Compound	Symmetry	System	Theory	Result
CoPt7	Fm-3m	+2% biaxial strain in the (001) plane, other dimensions held	DFT-PBEsol	spin polarisation near the Fermi level -34.72 %; largest spin moment on one atom 2.116 μB; magnetocrystalline anisotropy (positive for an easy axis) -0.023 meV/atom; magnetocrystalline anisotropy per volume (positive for an easy axis) -0.238 MJ/m³; orbital moment of the most magnetic element 0.042 μB; energy relative to the unstrained cell 20.59 meV/atom
NbOI2	C2/m	-	HSE06+D3	volume 27.3 Å³/atom
Ca2PtO4	Cmmm, #65	-	DFT-PBEsol	bulk modulus 104 GPa
Sb8Se5STe6	Cm, #8	[100] axis strained uniaxially by +3%	rev-vdW-DF2	mean electron mass 0.15 m_e
ordered Ga0.6Al0.4As	I-4m2, #119	[100] axis strained uniaxially by +1.5%	PET-MAD-S 1.6 (machine-learned potential)	energy relative to the unstrained cell 1.485 meV/atom; uniaxial stress, positive in tension 1.458 GPa
Hf3IrAu2Al3	P-62m, #189	pressurized to 8 GPa	DFT-r2SCAN	change in volume -4.322 %
VPt2Se5Te	P3m1	-	DFT (LDA)	density of states within about 0.2 eV of the Fermi level 0.405 states/eV per atom; spin polarisation near the Fermi level 68.20 %; largest spin moment on one atom 1.321 μB
HfPt2S2Se4	P3m1, #156	-1.6% (0001) biaxial strain	sX-LDA	theoretical smallest direct gap 1.293 eV
Ti2MnPt2CuAl2	P-4m2, #115	-	DFT-PBEsol	lattice constant a 4.256 Å; lattice constant c 6.080 Å; density 9.924 g/cm³; mean distance to the nearest neighbour 2.604 Å
HfZrPt2Pd4	P4/mmm	-	MACE-MPA-0 (machine-learned potential)	shear modulus (Hill average) 97.92 GPa; Young's modulus (Hill average) 255.0 GPa; elastic constant C11 369.3 GPa; elastic constant C12 128.8 GPa; elastic constant C13 158.9 GPa; elastic constant C33 301.6 GPa
Ca4Fe4P4CN3	I4mm, #107	-	DFT-r2SCAN	density of states within about 0.4 eV of the Fermi level 0.392 states/eV per atom
Hf2Mn	C2/m, #12	-	DFT-PBEsol	bulk modulus 134 GPa